DFT results

## ZrO$_2$ in the polar orthorhombic Pca2_1 structure with Sc replacing 6.25% of the cations and O vacancies on 1.56% (compensating) and 1.56% (uncompensated) of the O sites, stress-free, single Zr$_{30}$Sc$_2$O$_{62}$ special quasirandom structure, collective polarization reversal through the nonpolar tetragonal intermediate
LDA results
remark: not checked against measurements
barrier height for polarization switching: 33.5 meV per formula unit
E$_{reversed}$ − E$_{initial}$ (dopants fixed in place): 11.5 meV per formula unit
P$_s$ = ΔP/2 along the c axis: 52.4 μC/cm²